Simulation summary

According to rev-vdW-DF2, the loss of one H atom from adsorbed CH3CH(CH3)OH to the Rh(111) surface, leaving CH3CH(CH3)O* and H*, at a CH2CHCH2 precoverage of 3.0 per nm² (supercell area of 1.01 nm²) (remark: this method missed its lab check on clean surfaces' barriers; any barrier to entering the layer is left out) has an apparent activation barrier, referenced to the gas-phase reactant of 0.03 eV. According to r2SCAN+rVV10, a shorted capacitor of tetragonal (P4mm) PbZr0.5Ti0.5O3 (001) between Pd(001) electrodes (16 cation planes thick, ending in (Zr,Ti)O2 below and PbO above, ordered alloy, fcc Pd strained to fit the film, single domain, polarized away from the top interface, at the interface that the polarization points away from) (remark: not checked against measurements; an interface reacted) has an interplanar distance from the film's interfacial cation layer to the nearest electrode plane of 2.34 angstrom, a first-layer buckling of the electrode of 0.00 angstrom, a Bader charge per unit area of the electrode half nearer the interface of 1.79 e/nm², a mean Bader charge on the outermost oxygen atoms of the film of -1.07 e and a signed distance from the film's outermost cation plane to its outermost oxygen atom (outward positive) of 1.30 angstrom. According to r2SCAN ΔSCF on r2SCAN+rVV10 geometries, a B atom (bonded to 4 H, and to Si of the surface) of intact adsorbed BH3 on Si0.5Ge0.5(100)-(2×1):H with one H per dimer atom (coverage = 0.82/nm2) (remark: not checked against measurements; one random arrangement of the alloy) has a ΔE_B(B 1s) relative to B bound to 3 H in BH3(g) of -4.86 eV, an initial-state contribution to the B 1s core-level shift relative to B bonded to 3 H in gas-phase BH3 of -1.20 eV and a final-state component ΔE_final of the B 1s shift from B bonded to 3 H in BH3 gas of -3.66 eV. At the RPBE//rev-vdW-DF2 level, an adlayer of iPr-amd on Al-terminated Ni2Al3(10-11) (1.93 nm² cell, iPr-amd: N,N'-diisopropylacetamidinate) (remark: not checked against measurements) shows an E_f/adsorbate (mean) at 0.5 per nm², gas references CH4, NH3 and H2 of 7.20 eV, an E_f/adsorbate (mean) at 1.0 per nm², gas references CH4, NH3 and H2 of 7.43 eV, an E_f/adsorbate (mean) at 1.6 per nm², gas references CH4, NH3 and H2 of 7.72 eV and an E_f/adsorbate (mean) at 2.1 per nm², gas references CH4, NH3 and H2 of 8.19 eV.